First-principles data

ordered Mo0.75W0.25Se2, two-dimensional structure
functional: GFN1-xTB (tight binding)
remark: doubtful: the cell and its end members may not have kept one structure
E_mix (reference: MoSe2 and WSe2 sheets of the same type): -0.456 meV/atom